DFT results

When ScMg2Zr (space group P4mm) is calculated with r2SCAN, the ω_p is 3.32 eV, the RMS Fermi velocity is 5.07 ×10⁵ m/s, the ρ_0 × λ is 24.4 ×10⁻¹⁶ Ω m², the minimum plasma energy ħω_p is 1.95 eV, the largest intraband plasma frequency is 3.82 eV and the resistivity × MFP along the best axis is 18.6 ×10⁻¹⁶ Ω m².